Computed values

triclinic C12H8O3S (P-1)
functional: hybrid DFT (HSE06)
calculated Eg (direct): 4.08 eV
calculated energy gap including spin-orbit interaction: 4.07 eV

monoclinic Sb2Se (C2/m)
functional: r²SCAN+rVV10
E_form: -0.08 eV/atom

orthorhombic Cd2At3Br (Pmm2)
functional: DFT (r2SCAN)
r2SCAN-calculated gap in the absence of spin-orbit effects: 1.57 eV

rhombohedral CsLaTe2 (R-3m)
functional: r²SCAN+rVV10 shifted to the HSE06 gap
refractive index at 589 nm (E ⊥ c): 2.72
index of refraction along c at a wavelength of 589 nm: 2.53

monoclinic C12H8N6O2S (C2/c)
functional: r²SCAN+rVV10
occupation n_2p per N atom: 3.1
occupied N 2p band center relative to the valence band maximum: -4.55 eV
occupation n_3p per S atom: 1.4
occupied S 3p band center relative to the valence band maximum: -8.13 eV

orthorhombic TmNiGe (Pnma)
functional: DFT (r2SCAN)
shear modulus: 68.2 GPa
E: 172 GPa
Poisson's ratio σ: 0.26
density: 9.85 g cm⁻³
hydrostatic bulk modulus: 121 GPa
elastic anisotropy index Aᵁ: 0.19

Sr9Sb3N2 (P-3m1)
functional: r²SCAN+rVV10
lightness in the CIE L*a*b* color space: 54
a* coordinate in CIELAB color space: -4
yellowness (b*): -15
C*ab: 16

orthorhombic Ti3Ge (Pmmn)
functional: DFT (r2SCAN)
average partial charge on titanium by Bader partitioning: 0.62 e
average partial charge on germanium by Bader partitioning: -1.85 e

orthorhombic KMoF6 (Immm)
functional: r²SCAN+U
saturation magnetic polarisation Js: 0.063 T

monoclinic SrFeAl11 (C2/m)
functional: DFT (r2SCAN)
E_form: -0.11 eV/atom

NbNiIn (I4mm)
functional: DFT (r2SCAN)
average atomic basin volume of niobium from Bader analysis: 15.8 Å3
average atomic basin volume of nickel from Bader analysis: 14.2 Å3
average atomic basin volume of indium from Bader analysis: 18.7 Å3

trigonal TiTa2Mo6 (P-31m)
functional: DFT (r2SCAN)
remark: metallic, and in good metals electrons carry most of the heat
electronic thermal conductivity κe at 300 K estimated using the Wiedemann-Franz law: 92 W/(m K)
bulk/shear modulus ratio: 2.60
longitudinal elastic wave velocity (vl): 5.63 km s⁻¹
transverse speed of sound: 2.84 km s⁻¹
Debye sound velocity vD: 3.19 km s⁻¹
Debye characteristic temperature: 376 K
minimum lattice thermal conductivity: 0.99 W/(m K)